{"formula": "gaseous GeOCl", "case": "name: chlorooxogermanium", "xc": "PBE0-D3(BJ)//ωB97X-D3(BJ)", "remark": "not checked against measurements", "vertical ionization energy [eV]": 10.47, "adiabatic ionization energy [eV]": 9.55, "vertical electron affinity [eV]": 2.95, "adiabatic electron affinity [eV]": 3.35, "anion vertical detachment energy [eV]": 3.67}
{"formula": "gaseous CoBr(CO)2", "case": "name: bromodicarbonylcobalt", "xc": "PBE0-D3(BJ)//ωB97X-D3(BJ)", "remark": "not checked against measurements", "vertical ionization energy [eV]": 8.88, "adiabatic ionization energy [eV]": 8.58, "vertical electron affinity [eV]": 1.41, "adiabatic electron affinity [eV]": 1.79, "anion vertical detachment energy [eV]": 2.05}
{"formula": "gaseous HfI(NMe2)", "case": "name: (dimethylamido)iodohafnium", "xc": "B2GP-PLYP-D3(BJ)//ωB97X-D3(BJ)", "remark": "not checked against measurements", "vertical ionization energy [eV]": 6.61, "adiabatic ionization energy [eV]": 6.36, "adiabatic electron affinity [eV]": 0.75}
{"formula": "gaseous P(vinyl)3", "case": "name: trivinylphosphine", "xc": "B2GP-PLYP-D3(BJ)//ωB97X-D3(BJ)", "remark": "not checked against measurements", "vertical ionization energy [eV]": 8.20, "adiabatic ionization energy [eV]": 7.53}
{"formula": "gaseous MoO2MeCl", "case": "name: chloro(methyl)dioxomolybdenum", "xc": "PBE0-D3(BJ)//ωB97X-D3(BJ)", "remark": "not checked against measurements", "vertical ionization energy [eV]": 11.27, "adiabatic ionization energy (the cation is rearranged) [eV]": 9.28, "vertical electron affinity [eV]": 1.52, "adiabatic electron affinity [eV]": 2.12, "anion vertical detachment energy [eV]": 2.61}
{"formula": "gaseous MoF2(OH)", "case": "name: difluoro(hydroxo)molybdenum", "xc": "PBE0-D3(BJ)//ωB97X-D3(BJ)", "remark": "not checked against measurements", "vertical ionization energy [eV]": 9.34, "adiabatic ionization energy [eV]": 8.68, "vertical electron affinity [eV]": 0.72}
{"formula": "gaseous Ta(OEt)3", "case": "name: triethoxotantalum", "xc": "B2GP-PLYP-D3(BJ)//ωB97X-D3(BJ)", "remark": "not checked against measurements", "vertical ionization energy [eV]": 5.61, "adiabatic ionization energy [eV]": 5.49}
{"formula": "gaseous SiCl(NCO)", "case": "name: chloro(isocyanato)silicon", "xc": "PBE0-D3(BJ)//ωB97X-D3(BJ)", "remark": "not checked against measurements", "vertical ionization energy [eV]": 9.68, "adiabatic ionization energy [eV]": 9.20, "vertical electron affinity [eV]": 1.06, "adiabatic electron affinity [eV]": 1.33, "anion vertical detachment energy [eV]": 1.58}